Computed values

Crystal	Space group	Case	Method	Remark	Result
TaNb$_{2}$Mo$_{3}$ intermetallic	I4/mmm	I4/mmm-type order, 56% pairs of dissimilar atoms	r²SCAN	-	V/N 17 Å^3/atom
InAlS3	R3c	+2% biaxial strain in the (0001) plane	GGA-PBEsol	-	unit cell dimension a 6.423 Å; c 16.56 Å; mass per unit volume 4.006 g/cc; mean nearest-neighbor separation 2.447 Å; minimum distance from Al to its nearest neighbors 2.420 Å; distance from Al to its farthest first-shell neighbor 2.501 Å
BaAgNiAl5	C2/m	+1.5% uniaxial strain along [010]	optPBE-vdW	-	calculated electronic band gap 0.0 eV
PbHg3S2Se2	Pmm2	Amm2 order	HSE	-	calculated electronic band gap 1.1 eV
lead cadmium sulfide PbCdS$_{2}$	P3m1	-	HSE06@PBE	-	calculated electronic band gap 1.8 eV
VNb$_{3}$As$_{4}$Te$_{4}$	C2	at 8 GPa	r²SCAN	-	distance from V to its farthest first-shell neighbor 3.027 Å; volumetric change -7.864 %
Ca6MoWO12	R-3	-	GGA-PBEsol	doubtful	electron effective mass 4.33 m_0
SeOCl2	P21/m	at 2 GPa	HSE06+D3(BJ)	-	calculated minimum direct band gap 4.181 eV; median photon energy hν for optical transitions 6.979 eV
AlB$_{4}$NP$_{4}$	R3m	at 5 GPa	r²SCAN	-	unit cell dimension a 3.122 Å; c 40.77 Å; mass per unit volume 3.012 g/cc; mean nearest-neighbor separation 1.882 Å
strontium copper chromium sulfide SrCuCrS$_{3}$	P2$_{1}$/m	↑↑↓↓ spin order	GGA-PBEsol	-	magnetization M 0.0 μB/atom
C$_{9}$H$_{5}$N	P-1	-	r²SCAN	doubtful: it includes the strain energy of another functional's geometry	ΔE$_{f}$ 0.3 eV atom⁻¹
Hg$_{3}$MgSeTe$_{3}$	R3m	-	SG4	-	ΔE$_{f}$ -0.3 eV atom⁻¹
Ce2HfO6	P-3m1	-1% uniaxial strain along [0001]	r²SCAN	-	mean lateral strain ε$_{lat}$ 0.358 %
Zn2AuGaSe4	Amm2	-	GGA-PBEsol	-	V/N 24 Å^3/atom
calcium strontium copper oxide Ca$_{2}$SrCuO$_{4}$	Cmmm	lattice fixed to that of Ca$_{2}$CdCuO$_{4}$	GGA-PBEsol	-	density of electronic states g(E) within roughly 0.2 eV on either side of the Fermi level 0.158 states/eV per atom
magnesium yttrium bismuth oxide Mg$_{2}$YBiO$_{6}$	R3	-	GGA-PBEsol	-	calculated electronic band gap 1.9 eV
GeSiC	Ima2	at 6 GPa	r2SCAN+D3(BJ)	-	density of electronic states g(E) within roughly 0.2 eV on either side of the Fermi level 0.333 states/eV per atom
TaFe$_{3}$ intermetallic	Fm-3m	-	EAM (force field)	-	V/N 12 Å^3/atom
Mn2InAl	P4/mmm	-	optB86b-vdW	doubtful: the cells may differ in a second way, such as a distortion that only some of them made, so their differences needn't come from the stated change	maximum atom-resolved spin moment 2.452 μB
Sc$_{3}$TeS$_{2}$	P-3m1	-	TM	-	density of electronic states g(E) within roughly 0.4 eV on either side of the Fermi level 0.584 states/eV per atom
calcium sulfide CaS$_{2}$	Pa-3	-	r2SCAN+D3(BJ)	-	calculated minimum direct band gap 3.025 eV
Ni$_{3}$AlGa$_{2}$ intermetallic	P4/mmm	at 2.5 GPa	r²SCAN	-	V/N 12 Å^3/atom
thallium aluminum fluoride TlAlF$_{6}$	R-3	-	WC	doubtful: it includes the strain energy of another functional's geometry	ΔE$_{f}$ -2.6 eV atom⁻¹
Ta$_{5}$C$_{3}$As$_{2}$	R-3m	-	PET-OMat-S (machine-learned potential)	without LO-TO splitting	top zone-centre optical mode 642 cm-1
Ge3Si4C3	Cm	-	PET-OMAD-S (machine-learned potential)	-	V/N 14 Å^3/atom
Cu$_{3}$IrIn$_{8}$ intermetallic	Pm-3m	-	SevenNet-0 (machine-learned potential)	-	V/N 22 Å^3/atom
W2RuCo5	Amm2	-	DFT-LDA	-	V/N 11 Å^3/atom
ZnBAsO$_{5}$	P3$_{1}$21	-	r²SCAN	-	calculated electronic band gap 2.5 eV
titanium tantalum oxide TiTaO$_{4}$	I-4m2	-	r²SCAN	-	mass per unit volume 6.455 g/cc; mean nearest-neighbor separation 1.992 Å; unit cell dimension a 3.910 Å; c 9.851 Å; ⟨d⟩ from the Ta site to its 6 NNs 1.990 Å
FeIr$_{2}$ intermetallic	P-3m1	all spins aligned parallel	r²SCAN	-	magnetization M 1.0 μB/atom
CO$_{2}$-I	-	-	SCAN0	-	calculated minimum direct band gap 9.787 eV
calcium titanium chloride CaTiCl$_{5}$	C2/c	-	r2SCAN+D3(BJ)	doubtful	harmonic mean of the directional hole effective masses 4.721 m_0